When two layers of pseudomorphic W on Ru(0001) is calculated with RPBE (remark: the added element's arrangement is assumed), the work function is 5.19 eV. We ran r2SCAN ΔSCF on r2SCAN+rVV10 geometries on an O atom (in C3NiO3; bonded to C; one of 3 alike) of the adsorbed product of the step Ni(CO)4 → Ni(CO)3* + CO on HfO2(-111) (monoclinic, hydroxylated, 2.3 terminal OH nm⁻² + 2.3 bridging OH nm⁻²) (adsorbed at a surface density of 0.76 × 10¹⁴ per cm²) (remark: its lab check passed, but had no case like this; the product may have lower forms; less sure, as electrons probably drifted into a level that the hole pulls down) and found that its core-level O 1s binding energy (from the vacuum level of the adsorbate-free surface, calibrated to one measured line) is 538.67 eV, its core-level O 1s binding-energy shift (relative to the substrate's own line) is 3.47 eV and its final-state (screening) part of the O 1s shift (relative to the substrate's own line) is 0.97 eV. We ran GGA-PBEsol on the (Cl_O + V_O) complex in cubic yttrium sesquioxide (ground-state configuration along the migration path) (remark: a rival form or path lies close; not checked against measurements) and found that its relaxation volume (charge +1, Fermi level at the valence band top) is 13.6 Å³ and its relaxation volume (charge +1, Fermi level at the conduction band bottom) is 17.7 Å³. We ran HISS on a regular Si-Si bond with added H and OH near the interface of SiO2 on Si0.75Ge0.25(001) strained to Si (z = 1.6 Å into Si0.75Ge0.25, with z = 0 at interface 1) (remark: one site in one model; a metastable level in HSE06; a lower structure may be missing; its depth differs with its charge; the same calculation in HSE06 missed its lab check) and found that its transition level above valence band of Si0.75Ge0.25 (+2/+1) is 0.06 eV. When nitrogen in place of oxygen close to where SiO2 meets the polar surfaces of the 4H polytype of SiC (0.9 Å into the a-SiO2 from interface 1, (0001) Si face of 4H-SiC in contact with SiO2, bonded to 2 Si) is calculated with HISS (remark: one site in one model; the same calculation in HSE06 missed its lab check), the transition level above valence band of 4H-SiC (0/-1) is 1.48 eV. When the reaction Si2H6* + F* → SiH3SiH2* + HF* on Si-terminated IrSi(011) (axes b < a < c) precovered with 5.1 F per nm² (1.57 nm² cell) is calculated with r2SCAN+rVV10//rev-vdW-DF2 (remark: not checked against measurements; an adsorbed state may be short-lived; it may split as it lands; the surface itself rearranges; the layer rearranges into a higher form than its reference, and a lower one may exist; a bond is so stretched that an adsorbate may be little more than its pieces), the reaction energy (each species adsorbed separately) is -1.84 eV. When H interstitial in amorphous In-Ga-Sn-O (In:Ga:Sn = 1:1:1) (12 electron-trapping sites sampled, Fermi level at the CBM) is calculated with DD-PBE0 (remark: a learned potential made the glass; not checked against measurements), the share of sites whose stable charge is +1 is 92 % and the share of sites whose stable charge is -1 is 8 %. When the reaction TiBr4* → TiBr3* + Br* on Al-terminated γ-TiAl(110) precovered with 8.8 CH3 per nm² (in-plane cell area 1.37 nm²) is calculated with RPBE//rev-vdW-DF2 (remark: the surface itself rearranges; counts from the reactant's rearranged layer; the top may be too high, as its layer is in a higher form than the reactant's; the search may have missed a lower arrangement of the layer; may include a further rebuilding of the surface; the layer is metastable; only an estimate, as no saddle converged), the energy of the transition state relative to the gas-phase reactant is 1.52 eV.